| Crystal | Space group | System | Method | Remark | Result | observed |
|---|---|---|---|---|---|---|
| cubic SrBi3 | #221 | (111) slab, 11.5-Å-thick slab | revPBE+D3(BJ) | - | density of states within about 0.2 eV of the Fermi level 0.672 states/eV per atom | - |
| rhombohedral HfZrCN | #160 | Mo incorporated on the Hf sublattice, 1/7 substitution | PBEsol | - | lattice constant a 3.229 Å; lattice constant c 15.84 Å; mean distance from the doped site to its 6 nearest neighbours 2.271 Å; change in volume per atom -1.056 % | - |
| ScBiSb2Se3Te3 | Pm | sheet, 2 layers | PBE+D3(BJ) | doubtful | ionization energy 5.49 eV | - |
| trigonal HfTiTaN3 | #156 | (11-20) slab, 9.2-Å-thick slab | r2SCAN | - | density of states within about 0.2 eV of the Fermi level 0.464 states/eV per atom | - |
| trigonal HfZr2CN2 | #164 | - | RPBE | - | density of states within about 0.4 eV of the Fermi level 0.286 states/eV per atom | - |
| zinc-blende ZnS | F-43m | - | r2SCANh | - | calculated band gap 3.48 eV | band gap = 3.6 eV (sphalerite, at Γ) |
| trigonal YSc5N6 | #164 | O incorporated on the N sublattice (site 3 of 3), 4.17% O-doped | PBE | - | lattice constant a 3.240 Å; lattice constant c 15.88 Å; mean distance from the doped site to its 6 nearest neighbours 2.317 Å; change in volume per atom -0.215 % | - |
| HfNi | - | (001) thin film, ~8 Å thick, outermost Hf replaced by Zr | optB88-vdW | - | calculated band gap 0.00 eV | - |